{"formula": "RaThN2", "sg": "P63/mmc", "case": "neutral N vacancy, 32-atom cell", "xc": "r²SCAN+D3(BJ)-ATM", "remark": "doubtful", "calculated widest DOS gap near the Fermi level EF [eV]": 0.270}
{"formula": "In4Al4P5Sb3", "sg": "Pm", "case": "point defect Ge_P (site 4 of 5), site fraction 1/10", "xc": "HLE17", "calculated widest DOS gap near the Fermi level EF [eV]": 0.443, "calculated HOMO-LUMO gap [eV]": 0.000}
{"formula": "MgAuCuO4", "sg": "Imma", "case": "point defect Ca_Mg, site fraction 1/4", "xc": "HSE06 hybrid DFT", "remark": "doubtful", "calculated widest DOS gap near the Fermi level EF [eV]": 1.517}
{"formula": "Ag4SSe", "sg": "P4mm", "case": "point defect Hg_Ag, site fraction 1/16", "xc": "DD-r²SCANH", "calculated widest DOS gap near the Fermi level EF [eV]": 0.632, "calculated HOMO-LUMO gap [eV]": 0.632, "net spin magnetisation per cell [μ_B]": 0.996, "highest spin magnetic moment among all atomic sites [μ_B]": 0.202}
{"formula": "Ca2CdBi2", "sg": "Cmc21", "case": "point defect Hg_Cd, site fraction 1/6", "xc": "HSE06 hybrid DFT", "calculated widest DOS gap near the Fermi level EF [eV]": 0.391, "calculated HOMO-LUMO gap [eV]": 0.391}
{"formula": "CdSn3Zn2O6", "sg": "Pm", "case": "point defect N_O (site 3 of 6), site fraction 1/12", "xc": "HSE06+D3(BJ)", "calculated widest DOS gap near the Fermi level EF [eV]": 0.466, "calculated HOMO-LUMO gap [eV]": 0.000}
{"formula": "1T-HfS2", "sg": "P-3m1", "case": "point defect Ni_Hf, site fraction 1/9", "xc": "HSE06 hybrid DFT", "calculated widest DOS gap near the Fermi level EF [eV]": 1.157, "calculated HOMO-LUMO gap [eV]": 1.157, "expt.": "undoped HfS2 (P-3m1): band gap = 1.96 eV"}
{"formula": "8H-SiC", "sg": "P63mc", "case": "Mn substituting for Si (site 2 of 4), 3.12% Mn", "xc": "LC-ωPBE", "remark": "doubtful: the k-mesh, or the interpolation on it, may be too coarse", "calculated widest DOS gap near the Fermi level EF [eV]": 2.776, "calculated HOMO-LUMO gap [eV]": 2.776, "expt.": "undoped SiC (8H, P63mc): band gap = 2.86 eV (indirect, exciton gap)"}